{"compound": "Ca-Pd-Zn compound CaPd2Zn9", "space_group": "I41/amd", "system": "neutral vacant Zn site", "method": "r²SCAN", "total magnetic moment change ΔM upon vacancy formation [Bohr magnetons]": 0.00}
{"compound": "Y-Rh-Sn compound YRhSn", "space_group": "P-62m", "method": "r²SCAN", "magnetization M [μB per atom]": 0.00}
{"compound": "nickel germanide Ni5Ge2", "space_group": "P63cm", "system": "N in an interstitial position", "method": "r²SCAN", "binding energy Eb of one inserted N atom [eV]": -1.46, "volume change on inserting one N atom [Å^3]": 8.5, "difference in total cell magnetic moment (with minus without one interstitial N atom) [Bohr magnetons]": 0.00}
{"compound": "orthorhombic LaYO3", "space_group": "Pnma", "method": "an optimally tuned hybrid with spin-orbit coupling", "computed E_gap [eV]": 7.01}
{"compound": "Al2Si2O7", "space_group": "C2/c", "system": "S in an interstitial position", "method": "the study of a defect (r²SCAN, against HSE06's band edges)", "defect formation enthalpy at mid-gap EF under the growth conditions most favourable to the defect [eV]": 3.63, "ΔEf of the interstitial (EF at mid-gap, μ of the pure element) [eV]": 3.63}
{"compound": "tangeite CaCuVO5H", "method": "r²SCAN", "volumetric mass density [g/cm3]": 3.92, "formation energy with respect to competing phases [meV/atom]": -16, "E_coh [eV atom⁻¹]": 5.23, "lab value": "density = 3.75 g/cm³ (calciovolborthite)"}
{"compound": "copper magnesium iron oxide Cu3MgFe2O8", "space_group": "R-3m", "system": "neutral vacant O site", "method": "r²SCAN with the RPA's correction", "O vacancy formation energy with RPA correction [eV]": 1.39}
{"compound": "NiLaAsO", "space_group": "P4/nmm", "method": "r²SCAN", "heat of formation [eV atom⁻¹]": -2.05}
{"compound": "Li-Sr-Bi compound LiSrBi", "space_group": "Pnma", "system": "(101) facet", "method": "r²SCAN", "specific surface energy [J/m^2]": 0.62}
{"compound": "potassium gold bromide K3Au3Br8", "space_group": "C2/c", "method": "r²SCAN+rVV10", "bulk modulus B [GPa]": 19}
{"compound": "Sm-Fe-Co compound SmFe4Co", "space_group": "P-6m2", "system": "(21-32) facet", "method": "r²SCAN", "specific surface energy [J/m^2]": 2.03}
{"compound": "cubic Laves phase Ir2Sr", "system": "(100) facet", "method": "r²SCAN", "specific surface energy [J/m^2]": 1.42}